Calculated properties

Formula	Symmetry	System	Theory	Remark	Result
trigonal TiMoC	P3m1	-	PBEsol	-	DOS near E_F (about ±0.2 eV) 0.641 states/eV per atom; average electron speed at the Fermi level 2.003 10⁵ m/s
CdO	-	(001) film, about 12 Å thick, with Zn for the outermost Cd	PBEsol	doubtful	DOS near E_F (about ±0.2 eV) 0.054 states/eV per atom
trigonal AuPdSn2	P-3m1	-	PBEsol	-	DOS near E_F (about ±0.2 eV) 0.391 states/eV per atom; average electron speed at the Fermi level 8.872 10⁵ m/s
hexagonal titanium nitride (11-20) surface	P-6m2	10.1 Å thick film	PBE	-	DOS near E_F (about ±0.2 eV) 0.653 states/eV per atom
Hf2CN	P4/mmm	(110) surface, 4.6 Å film	PBE	-	DOS near E_F (about ±0.2 eV) 0.336 states/eV per atom
orthorhombic titanium monosilicide (0 1 0) surface	Cmmm	16.4 Å thick film	PBE	-	DOS near E_F (about ±0.2 eV) 0.648 states/eV per atom
tetragonal germanium arsenide (1 0 0) surface	-	9.3 Å thick film	PBE	doubtful	DOS near E_F (about ±0.2 eV) 0.432 states/eV per atom
monoclinic FeTi2S2Se2 (0 0 1) surface	C2/m	15.7 Å thick film	PBE	doubtful	DOS near E_F (about ±0.2 eV) 0.532 states/eV per atom
Co	Fm-3m	(111) surface, 12.2 Å film	PBE	-	DOS near E_F (about ±0.2 eV) 0.982 states/eV per atom; spin polarization P close to the Fermi level -69.61 %; largest local magnetic moment (spin contribution) 1.725 Bohr magnetons
orthorhombic TiGeSi	F222	-	PBE	-	DOS near E_F (about ±0.2 eV) 0.373 states/eV per atom
C49-titanium disilicide (0 0 1) surface	-	8.8 Å thick film	PBE	-	DOS near E_F (about ±0.2 eV) 0.338 states/eV per atom
monoclinic ordered Zr0.5Ti0.5Si (1 0 0) surface	P21/m	15.4 Å thick film	LDA	-	DOS near E_F (about ±0.2 eV) 0.521 states/eV per atom
orthorhombic TiIrSi2	Pmc21	-	optB88-vdW	-	DOS near E_F (about ±0.2 eV) 0.609 states/eV per atom
rhombohedral LaY	R3m	-	PBE	-	DOS near E_F (about ±0.2 eV) 1.544 states/eV per atom
L10 TiGa (1 1 0) surface	-	9.8 Å thick film	SCAN	-	DOS near E_F (about ±0.2 eV) 0.715 states/eV per atom
RuPdSi4	R-3m	-	PBE	-	DOS near E_F (about ±0.2 eV) 0.357 states/eV per atom
monoclinic CoAgCu (0 1 0) surface	P21/m	5.4 Å thick film	PBE	-	DOS near E_F (about ±0.2 eV) 0.896 states/eV per atom; spin polarization P close to the Fermi level -58.55 %; largest local magnetic moment (spin contribution) 1.854 Bohr magnetons
fluorite-type PtIn2	-	-	WC	-	DOS near E_F (about ±0.2 eV) 0.395 states/eV per atom; average electron speed at the Fermi level 10.99 10⁵ m/s
WMoTe4	Pmn21	sheet, 1 layer	PBE+D3(BJ)	-	DOS near E_F (about ±0.2 eV) 0.194 states/eV per atom
monoclinic ordered TiGe0.5Si1.5	C2	-	LDA	-	DOS near E_F (about ±0.2 eV) 0.363 states/eV per atom
trigonal hafnium ditelluride	P-3m1	ultrathin sheet, number of layers: 2	optB88-vdW	-	DOS near E_F (about ±0.2 eV) 0.147 states/eV per atom
trigonal ordered Sn0.5Ge0.25Si0.25	P3m1	-	PBE	-	DOS near E_F (about ±0.2 eV) 0.246 states/eV per atom; average electron speed at the Fermi level 4.471 10⁵ m/s; Hill-averaged shear modulus G_H 21.70 GPa; VRH-averaged elastic modulus E 56.40 GPa; elastic modulus C11 69.87 GPa; elastic modulus C12 34.42 GPa
monoclinic TiSnSSe3	Cm	-	optB86b-vdW	-	DOS near E_F (about ±0.2 eV) 0.276 states/eV per atom
Sc2Pt3Si2	-	(010) thin film, about 13 Å thick, with hafnium in place of the outermost scandium	r2SCAN	-	DOS near E_F (about ±0.2 eV) 0.342 states/eV per atom